Calculated properties

Crystal	Symmetry	Case	Functional	Remark	Result
clean (0001) surface of ruthenium	-	O atom (bonded to C; one of 3 alike) of intact adsorbed W(CO)6, adsorption density 0.99 nm⁻²	RPBE ΔSCF on r²SCAN+rVV10 geometries	its lab check passed, but had no case like this; at best metastable, as a reacted form is lower; a charge-transfer final state, so the main line may lie higher	core-level O 1s binding energy (from the Fermi level, calibrated to one measured line) 532.24 eV
OH-terminated amorphous HfO2 (6.7 OH nm⁻²)	-	(diethylamino)trimethylsilane adsorbed, in-plane cell area 1.19 nm²	transition-state theory on HSE06-D3(BJ)//r²SCAN+rVV10	not checked against measurements; one patch of a glass that a learned potential made	Arrhenius activation energy of molecular desorption (250 °C) 1.13 eV; log10 of the rate constant of molecular desorption in s⁻¹ (150 °C) 5.6; log10 of the rate constant of molecular desorption in s⁻¹ (250 °C) 8.2; log10 of the rate constant of molecular desorption in s⁻¹ (350 °C) 10.0; log10 of the rate constant of molecular desorption in s⁻¹ (450 °C) 11.2
clean (10-10) face of InN	-	reaction H2O(g) → OH* + H* (dissociative adsorption; OH goes to the In atom and H to the N atom) at two bonded surface atoms (bare In and bare N), in-plane supercell area 1.61 nm²	rev-vdW-DF2//r²SCAN+rVV10	not checked against measurements	adsorption energy before reaction (negative if bound) -0.72 eV; reaction energy (from the separated reactants to the product) -2.03 eV
α-cristobalite SiO2(101) with 4.9 single silanols per nm²	-	gain peak (mostly the umbrella of CH3 bonded to C) in the infrared difference spectrum (after less before, reacting groups only, field normal to the surface, 20 cm-1 line width) of the step O-H* + Mo(NtBu)2(NMe2)2 → O-Mo(NtBu)2(NMe2)* + HNMe2, 1.6 nm² cell	r²SCAN+rVV10	not checked against measurements; the product may have lower forms	infrared intensity gained (per cell, as that of one line of the same height) 12 km/mol
amorphous ternary oxide containing gallium and zinc in a mole ratio of 1 to 2	-	O atom (bonded to 3 Zn; 3.43 Å from the defect) at an O vacancy (charge +2; the missing O was bonded to 1 Ga and 2 Zn; nearest metals Zn at 2.1 Å, Ga at 2.5 Å, Zn at 2.5 Å, Ga at 2.6 Å and Ga at 3.7 Å)	LAK on r²SCAN geometries	such values missed their lab check; a learned potential made the glass; the sign means little, as η is near 1	quadrupole coupling C_Q of ¹⁷O -3.01 MHz
underdense amorphous InGaZnO4 of density 5.53 g/cm³	-	In atom (neighbours O at 2.06, 2.09, 2.30, 2.35 and 2.38 Å; H at 1.92 Å; nearest metal Zn at 3.14 Å; 1.92 Å from the defect) at an O vacancy holding two H (charge +2; as one H on metal and a hydroxyl; the missing O was bonded to 2 In and 1 Zn; nearest metals In at 2.1 Å, In at 2.1 Å, Zn at 2.6 Å, Zn at 3.6 Å and Zn at 3.6 Å)	LAK on r²SCAN geometries	such values missed their lab check, which had only other elements; a learned potential made the glass; the sign means little, as η is near 1	quadrupole coupling C_Q of ¹¹⁵In 238 MHz; field-gradient asymmetry η 0.99
pristine NiAl (110) facet	-	intact adsorbed H2S, adsorption density 1.08 nm⁻²	r²SCAN on r²SCAN+rVV10 geometries	-	work function with the adsorbate 4.15 eV
Cu	Fm-3m	Ag impurity on the (100) surface, one Ag solute per 7.6 Å of ledge, unreconstructed vicinal (9 -1 1) face with ledges along [011] and terraces 11.4 Å across, energy zero taken as Ag embedded mid-terrace in the top layer, replacing one Cu	GGA-PBEsol	not checked against measurements	site energy (in place of a step-edge Cu atom) -0.04 eV; site energy (in place of a top-layer Cu atom at the step's foot) 0.20 eV; site energy (attached to the step as an adatom, with the extra Cu atom at the bulk's energy) 0.10 eV; site energy (as an adatom on the terrace, with the extra Cu atom at the bulk's energy) 0.53 eV
O-vacancy defect in an a-Ga-Zn-O film composition of Ga:Zn = 5:1 (atomic)	-	structure 3, 174 atoms per cell, EF = EC, μ = ½E(O2)	HSE	a learned potential made the glass; not checked against measurements	formation energy at the most stable site (charge 0) 2.58 eV
β-Si3N4(0001) with 6.0 NH2 and 6.0 NH per nm²	-	band of the N-H stretch of weakly hydrogen-bonded NH bonded to two Si (one mode per cell) at the reacting site before the step N-H* + SiMe3Cl → N-SiMe2Cl* + CH4, 1.5 nm² cell	rev-vdW-DF2	-	mean length of the stretching bonds 1.032 Å
wet-etch step in which aqueous H3PO4 breaks the Si-N bond of SiH(NH2)2-NHSiH3 (a cluster representing high-hydrogen-content nitride or polysilazane)	-	3 extra explicit H2O, [etchant] = 1 M, associative pathway	PBE0-D3(BJ)/SMD//B3LYP-D4	this method missed its lab check; the change with temperature is unreliable; probably overstates the barrier, as another protonated group would leave first; ωB97M-V's Si-N barriers are far below those from measured etch rates	log10 of the Eyring rate per bond in s⁻¹ (80 °C, 1 mol/L of etchant) 9.3; log10 of the Eyring rate per bond in s⁻¹ (160 °C, 1 mol/L of etchant) 9.4
hydrogen-covered silicon (001)-2×1 surface with its in-plane lattice parameter changed by −3.0%	-	reaction H* + H* → H2(g) (recombinative desorption) with one atom from each of two neighbouring top atoms that aren't dimerised (SiH-H and SiH-H), in-plane supercell area 2.22 nm²	ωB97M-V//r²SCAN+rVV10 with a CCSD(T) cluster correction	r2SCAN+rVV10 missed its lab check on barriers; a lower path may exist	activation barrier 2.97 eV; reverse barrier (from the adsorbed products) 2.82 eV
BuNH2 adsorbed on bare W(110)	-	coverage 0.88 × 10¹⁴ cm⁻², molecular state	vdW-DF2	-	shortest bond from adsorbate N to surface W 2.40 Å
a-Al2O3 with an areal fluorine density of 7.2×10¹⁴ cm⁻²	-	ligand transfer F* + SiHCl(CH3)2 → H* + SiFCl(CH3)2, which hands H to a top Al atom (originally bonded to 2 O and 2 F), 1.11 nm² slab cell	r²SCAN+rVV10	one patch of a glass that a learned potential made; the surface is metastable, as it has a lower form	zero-point correction to the activation barrier (from the adsorbed state) -0.02 eV; zero-point correction to the transition-state energy (relative to the separated reactants) 0.04 eV; zero-point correction to the adsorption energy before reaction 0.06 eV; zero-point correction to the reaction energy (from the separated reactants to the separated products) -0.02 eV
reaction RhCp(CO)2* → Rh(CO)2* + (Cp)* on Rh(111) precovered with 12.7 H per nm²	-	slab cell with a surface area of 1.57 nm²	r²SCAN+rVV10//rev-vdW-DF2	the same calculation in rev-vdW-DF2 missed its lab check on clean surfaces' barriers; DFT didn't follow the whole path; the slab's lower magnetic state isn't used	activation barrier from the adsorbed reactant 0.67 eV; energy of the transition state relative to the gas-phase reactant -2.37 eV
C2H5(ads) → CH3(ads) + CH2(ads) on Ir(111)	-	-	rev-vdW-DF2	not checked against measurements	reaction energy (each species adsorbed separately) 0.11 eV
corundum-type Ga2O3	-	Hf dopant on a Ga site	r²SCAN	-	Bader charge of the Hf atom (defect charge +1) 2.71 e
gas-phase dissociation WO2(NEtMe)2⁺ → WO2(NEtMe)⁺ (rearranged) + NEtMe	-	-	ωB97M-V//ωB97X-D3(BJ)	not checked against measurements	dissociation energy at 0 K 3.85 eV
gas-phase dissociation TeH(vinyl) → TeH + C2H3	-	-	r²SCAN-D4//ωB97X-D3(BJ)	not checked against measurements	bond dissociation energy at 0 K 2.42 eV
MoCl* dissociation into Mo* and Cl* on the Si-terminated (10-11) surface of hexagonal MoSi2	-	-	RPBE//rev-vdW-DF2	this method puts whole depositions too far uphill	reaction energy (each species adsorbed separately) 1.01 eV
I overlayer of adatoms on Al-terminated Al3Ta(110)	-	slab cell with a surface area of 1.4 nm²	RPBE//rev-vdW-DF2	not checked against measurements; at best metastable in rev-vdW-DF2; may be far too high, as forms that rebuild the surface were set aside	mean formation energy per adsorbate (7.9 per nm², against I2(g)) -0.67 eV
the reaction CHCHCHCCH* → CHCHCHC* + CH* on Co/Si-terminated CoSi(100)	-	-	RPBE//rev-vdW-DF2	-	activation barrier from the adsorbed reactant 1.20 eV
CH2C(O)CHC(CH2)O(ads) → CH2C(CH)O(ads) + CH2CO(ads) on Ni(111)	-	-	harmonic transition-state theory on RPBE//rev-vdW-DF2	-	log10 of the forward rate constant in s⁻¹ (200 °C) 2.7; log10 of the forward rate constant in s⁻¹ (300 °C) 4.6; log10 of the forward rate constant in s⁻¹ (400 °C) 6.0; log10 of the backward rate constant in s⁻¹ (300 °C, per site at unit coverages) 9.9
gas-phase reaction V(SiMe3)Cl3 → VCl3 + SiMe3	-	-	r²SCAN-D4//PBE0-D3(BJ)	not checked against measurements	bond dissociation enthalpy at 298 K 168.9 kJ/mol
reaction ZrF(OH)⁺(g) → ZrF(g) + OH⁺(g)	-	-	ωB97M-V//ωB97X-D3(BJ)	not checked against measurements; a ground state's spin is unsure	dissociation energy at 0 K 11.80 eV
pair of neutral Be and Al atoms in vacuum	-	in the lowest electronic state located	scalar-relativistic r²SCAN	-	highest occupied orbital energy (0.05 Å apart) -8.13 eV; highest occupied orbital energy (0.07 Å apart) -7.82 eV; highest occupied orbital energy (0.1 Å apart) -7.51 eV; highest occupied orbital energy (0.125 Å apart) -7.37 eV; highest occupied orbital energy (0.15 Å apart) -7.31 eV; highest occupied orbital energy (0.2 Å apart) -7.23 eV
gas-phase dissociative electron attachment e⁻ + MoCpF → MoCp⁻ + F	-	-	B2GP-PLYP-D3(BJ)//ωB97X-D3(BJ)	not checked against measurements	thermochemical threshold energy at 0 K 5.68 eV
a free-standing (001) film of 6 cation layers cut from polar orthorhombic (Pca21) ZrO2	-	polar axis c, 1×2 cell, with 2 × (OH⁻ added on the positive face and H⁺ added on the negative face), doped with 1 Si for Zr per 53 Å² cell, dopants in the outermost cation layer at the polarization's positive face	r²SCAN on r²SCAN+rVV10 geometries	not checked against measurements	solution energy (taking up α-cristobalite and giving off monoclinic ZrO2) 0.167 eV per Si
3C-SiC	F-43m	Si vacancy, 3C polytype, charge +1, spin 1/2, about C2v symmetry, nucleus: Si with 4 C at 1.86 to 1.90 Å, 3.72 Å from the atom with the most spin, mean of 4 alike	HSE	a lower, rearranged state exists; the state is in doubt; may be spin-contaminated; the isotropic part lacks core polarization	principal ²⁹Si hyperfine value (smallest in size) -11.6 MHz; principal ²⁹Si hyperfine value (middle in size) -11.9 MHz; principal ²⁹Si hyperfine value (largest in size) -13.7 MHz
Hf–N bond scission by HF(aq) in the Hf(OH)3-NH2 cluster model of an oxidized Hf nitride surface	-	3 added explicit waters, c(etchant) = 1 mol/L, via initial addition of the new group to the metal	B3LYP-D4/C-PCM	this method missed its lab check; the metal has fewer neighbors than in many solids, so may react far more easily than its film; the metal may hold too few waters; ωB97M-V's barriers on metals are below measured ones	Gibbs energy rise at 25 °C (between the two points that set ωB97M-V's barrier) 53.1 kJ/mol
aqueous equilibrium [TaO(OH)4(H2O)]⁻ + C3H4O4 ⇌ [TaO(C3H2O4)(OH)2(H2O)]⁻ + 2 H2O	-	ligand, in any protonation state: malonate	r²SCAN-D4/SMD//B3LYP-D4 with 12 explicit outer waters	not checked against measurements, and ωB97M-V/SMD's mean absolute error on binding constants is 1.8 log units	log10 of the equilibrium constant at 25 °C 9.4
reaction H2* + O* → OH* + H* on Ru/Si-terminated CsCl-type RuSi(110)	-	-	optB88-vdW//rev-vdW-DF2	not checked against measurements	reaction energy (each species adsorbed separately) -0.19 eV